DFT results

Task: estimate the optB88-vdW//rev-vdW-DF2 result for the elementary step Ru(acac)2(CO)₂(ads) → Ru(acac)(CO)₂(ads) + acac(ads) on NH-precovered Ru(0001) (3.8 NH/nm²) (1.59 nm² cell, acac: acetylacetonate) (remark: the same calculation in rev-vdW-DF2 missed its lab check on clean surfaces' barriers; DFT didn't follow the whole path; the clean surface's value is doubtful).
Answer: ΔEa,app (covered − clean), with gas-phase reference states 0.62 eV